First-principles data

SiO2 on Si(001) under 1.5% biaxial tension, Si atom (bonded to 3 O at 1.62 to 1.64 Å and 1 Si at 2.42 Å; 1.2 Å from the defect's centre; 3.2 Å into the amorphous SiO2 from the interface) at an O vacancy (charge 0; 2.6 Å into the amorphous SiO2 from the interface) in a stack by r²SCAN ΔSCF on HSE06 geometries (remark: atoms' shifts narrowly missed their lab check; one small model of the interface; the frozen core made Si's shifts 12% too large in test molecules; includes this model's interface dipole) → Si 2p BE shift (zero at the mean line inside defect-free Si) 3.14 eV